Simulation summary

crystal  symmetry  functional  DOS at the Fermi level [per eV per atom]
Ni5ErSi3  Pnma  r2SCAN meta-GGA  0.43
La2PtZn3  Pmm2  r2SCAN meta-GGA  0.65
magnesium germanide  P4/nmm  r2SCAN meta-GGA  0.27
ThOs2B2  Fddd  r2SCAN meta-GGA  0.27
SeSn$_3$Te$_3$  P2$_1$/m  r2SCAN+rVV10  0.38
Mo$_2$NbTi$_8$  C2/m  r2SCAN meta-GGA  1.35
Al$_6$Ga$_2$Mg  C2/m  r2SCAN meta-GGA  0.35
Ag$_2$EuIn$_4$Na  Amm2  r2SCAN meta-GGA  0.42
Ag$_2$BaInPd  Imm2  r2SCAN meta-GGA  0.48
CaScY$_2$  R3m  r2SCAN meta-GGA  0.83
As$_4$La$_2$Rh$_3$Ti  P$\bar{4}$m2  r2SCAN meta-GGA  0.28
Cl$_8$Fr$_3$Mn$_2$  C2/m  r2SCAN+U+rVV10  0.46
CaPd6Bi  P4/mmm  r2SCAN meta-GGA  0.25
La$_5$NS$_4$  R$\bar{3}$m  r2SCAN meta-GGA  0.45
Ba8AgSn2  C2/m  r2SCAN meta-GGA  0.36
AuBa$_4$N  Cmcm  r2SCAN meta-GGA  0.58
Ca2MgTaO6  P21/c  r2SCAN meta-GGA  0.59
Ag$_2$O$_8$Rh$_3$  C2/m  r2SCAN meta-GGA  0.56
Al$_7$Cu$_{16}$Er$_6$  Fm$\bar{3}$m  r2SCAN meta-GGA  0.45
La$_4$Ni$_2$Pd$_5$  P2/m  r2SCAN meta-GGA  0.54
Pt2EuLa  Amm2  r2SCAN meta-GGA  0.72
La3Ni3Zn  Cmcm  r2SCAN meta-GGA  0.74
C14 Os$_2$Tb  -  r2SCAN meta-GGA  0.99
AlIn$_2$Pt$_9$  P4/mmm  r2SCAN meta-GGA  0.71
BaNiHfS3  P21/m  r2SCAN meta-GGA  0.14
UPdAs$_2$ (uranium palladium arsenide)  No. 129  r2SCAN meta-GGA  0.43
GaNi$_3$Te$_2$  P6$_3$/mmc  r2SCAN+rVV10  0.61
Al$_2$Ir$_2$RhSnY$_3$  Amm2  r2SCAN meta-GGA  0.57
Hf4AgSi4  C2/m  r2SCAN meta-GGA  0.33
AmAt$_2$Se$_2$  P$\bar{1}$  r2SCAN+rVV10  0.52
Al$_3$Ca$_2$Zn$_2$  C2/m  r2SCAN meta-GGA  0.43
Ca2Pt4Zn3Al  P-4m2  r2SCAN meta-GGA  0.32